Calculations on S4Se4TiZr3 (#156) (-1% uniaxial deformation along [1-100]) with vdW-DF yield a calculated lowest direct bandgap of 0.329 eV.

With HSE, we obtain for Co2ErZr (#225) (-3% (110) biaxial strain) a volume per atom of 17.3 Å^3/atom.

Calculations on AlCoPtTa (#216) with GGA-PBEsol yield a magnetization M of 0.30 μB per atom.

With GGA-PBEsol, we obtain for Ba2S5SnSr2 (#1) (P1 ordered phase, 50% dissimilar pairs) a volume per atom of 28.4 Å^3/atom.

Calculations on AlCOY (#166) (-1.6% uniaxial deformation along [11-20]) with MS0 (remark: doubtful) yield an electron band mass of 0.40 mₑ.

With SevenNet-0 (machine-learned potential), we obtain for Mg2O8Si2Sn (#12) (remark: without LO-TO splitting) a highest-frequency Γ mode without LO–TO splitting of 760 cm⁻¹.

Calculations on As4Cd2GeSi (#1) (in the Hg2GeSiAs4 lattice) with r²SCAN yield a density of states within about 0.4 eV of the Fermi energy of 0.177 states/eV per atom.

Calculations on Au3NaS2Se2Zr (#35) with GGA-PBEsol yield a softest optical mode frequency at q = 0 (negative if unstable) of 18.99 cm⁻¹, a strong-absorption edge at α = 10 × 10⁴ cm⁻¹ of 1.827 eV, a reflectance at 589 nm of 32.33 %, an index of refraction n for 589 nm light of 3.420, a k (589 nm) of 0.823 and an index of refraction n for 193 nm light of 2.259.

Calculations on HfNi3Pt3Ti (#69) (at 1.5 gigapascals) with r²SCAN yield a density of states within about 0.4 eV of the Fermi energy of 0.453 states/eV per atom.

With SCAN+rVV10, we obtain for KNa2P (#59) a formation energy from the elements of -0.41 eV per atom.

Calculations on LaCuCoP2 (I-4m2) with GGA-PBEsol yield a formation energy from the elements of -0.89 eV per atom.

With r²SCAN, we obtain for CGaHf2 (#160) (at 2 gigapascals) (remark: doubtful: the average over energy may be far from the value at the Fermi level itself, and can even change the other way) a density of states within about 0.2 eV of the Fermi energy of 0.242 states/eV per atom.